First-principles data

Formula & Space group & Case & Theory & Result \\
\hline
TaNb2W2Mo & Amm2 & (010) surface, 6.8 Å film & r2SCAN+SOC & density of states within about 0.2 eV of the Fermi energy 0.938 states/eV per atom \\
chalcopyrite cadmium silicon arsenide & - & Hf-on-Cd substitution (Hf_Cd), 1-in-10 replacement & MGGAC & total spin moment ms of the cell 2 Bohr magnetons; largest atomic spin magnetic moment 0.856 Bohr magnetons \\
CaMg3 & P63/mmc & (10-11) surface, 3.9 Å film & HISS & work function Φ 3.14 eV \\
Al3MgRu2 & - & (110)-oriented slab, ca. 9 Å thick, in the ordered crystal's own setting, outermost Al sites occupied by Ga & hybrid DFT (HSE06) & density of states within about 0.2 eV of the Fermi energy 0.260 states/eV per atom \\